formula & space group & functional & G-modulus [GPa] & modulus of elasticity [GPa] \\
\hline
V2SiO4 & Fd-3m, No. 227 & r2SCAN+U & 109 & 278 \\